DFT results

When an O atom (bonded to 2 Ga and 1 Zn; to 2 Ga and 2 Zn without the defect; 3.34 Å from the defect) at an O vacancy with one H 2.2 Å away (charge -1; as H on metal; the missing O was bonded to 1 In and 3 Zn; the metals nearest to the vacant site are Zn at 1.5 Å, In at 1.9 Å, Zn at 2.4 Å, Zn at 2.5 Å and Zn at 3.7 Å) in amorphous phase of In-Ga-Zn-O with 2:1:2 cation stoichiometry is calculated with r²SCAN (remark: such values missed their lab check; a learned potential made the glass; metals trap two of the electrons, and in HSE06 such forms are almost never as stable as charge +1; the sign means little, as η is near 1), the quadrupole coupling C_Q of ¹⁷O is -3.66 MHz and the field-gradient asymmetry η is 0.95.

We ran r2SCAN with semicore states on an O atom (bonded to 5 Zn at 1.95 to 2.21 Å) in non-crystalline Ga-Zn oxide of metal composition Ga:Zn = 1:5 (pristine structure from quench run 3) (remark: such values missed their lab check; a learned potential made the glass) and found that its quadrupole coupling C_Q of ¹⁷O is 3.23 MHz.

When an O atom (bonded to 2 In and 1 Ga; 3.96 Å from the defect) at an O vacancy (charge +2; the missing O was bonded to 2 In and 1 Ga; nearest metals In at 1.6 Å, Ga at 2.6 Å, In at 2.6 Å, Ga at 3.1 Å and Ga at 3.6 Å) in non-crystalline In-Ga oxide of metal composition In:Ga = 1:2 is calculated with LAK on r2SCAN geometries (remark: such values missed their lab check; a learned potential made the glass; includes a lasting rearrangement of the glass), the quadrupole coupling C_Q of ¹⁷O is 4.02 MHz.

When an O atom (bonded to 3 In and 2 Zn; to 2 In and 2 Zn without the defect; 3.44 Å from the defect) at interstitial H (charge -1; as a hydroxyl; nearest metals Zn at 2.5 Å, Zn at 2.6 Å, In at 2.7 Å, In at 2.8 Å and In at 2.9 Å) in non-crystalline In-Zn oxide of metal composition In:Zn = 2:1 is calculated with HSE06 on r2SCAN geometries (remark: such values missed their lab check; a learned potential made the glass; metals trap two of the electrons, and in HSE06 such forms are almost never as stable as charge +1; includes a lasting rearrangement of the glass), the quadrupole coupling C_Q of ¹⁷O is -2.01 MHz.

When an O atom (bonded to 2 In, 1 Ga and 1 Zn; to 1 In, 1 Ga and 1 Zn without the defect; 3.84 Å from the defect) at interstitial H (charge -1; as a hydroxyl; nearest metals Zn at 2.3 Å, Zn at 2.4 Å, In at 3.0 Å, Ga at 3.0 Å and In at 3.0 Å) in amorphous InGaZnO4 (cooled at 270 K/ps) is calculated with HSE06 on r2SCAN geometries (remark: such values missed their lab check; a learned potential made the glass; metals trap two of the electrons, and in HSE06 such forms are almost never as stable as charge +1), the quadrupole coupling C_Q of ¹⁷O is 3.84 MHz.

We ran r2SCAN with semicore states on an O atom (bonded to 1 In, 1 Ga and 2 Zn at 1.92 to 2.19 Å) in amorphous phase of In-Ga-Zn-O with 1:2:1 cation stoichiometry (pristine structure from quench run 6) (remark: such values missed their lab check; a learned potential made the glass) and found that its quadrupole coupling C_Q of ¹⁷O is -1.88 MHz.

When an O atom (bonded to 3 In; 3.46 Å from the defect) at an O vacancy holding one H (charge -1; as H on metal; the missing O was bonded to 3 In; nearest metals In at 1.7 Å, In at 1.9 Å, In at 2.3 Å, Zn at 3.0 Å and In at 3.8 Å) in amorphous In-Zn oxide (In:Zn = 5:1) is calculated with LAK on r2SCAN geometries (remark: such values missed their lab check; a learned potential made the glass; it may ionize in a larger cell; metals trap two of the electrons, and in HSE06 such forms are almost never as stable as charge +1), the quadrupole coupling C_Q of ¹⁷O is 4.74 MHz.

We ran LAK on r2SCAN geometries on an O atom (bonded to 3 In and 1 Ga at 1.87 to 2.47 Å) in amorphous phase of In-Ga-Zn-O with 5:1:3 cation stoichiometry (pristine structure from quench run 6) (remark: such values missed their lab check; a learned potential made the glass) and found that its quadrupole coupling C_Q of ¹⁷O is -2.56 MHz.